| crystal | symmetry | method | formation energy referenced to the I41/amd phases of HfGeO4 and HfSnO4 [meV per atom] | arithmetic mean of the Voigt and Reuss shear moduli [GPa] | Hill Young's modulus E_H [GPa] | maximum zone-centre phonon frequency ω_max of the modelled cell [cm^-1] | Poisson's ratio (Voigt–Reuss–Hill average) | polycrystalline P-wave velocity [km s⁻¹] |
|---|---|---|---|---|---|---|---|---|
| Hf2SnGeO8 | I-4m2, No. 119 | GGA-PBEsol | 11.19 | 65.31 | 177.2 | 866.0 | 0.356 | 6.172 |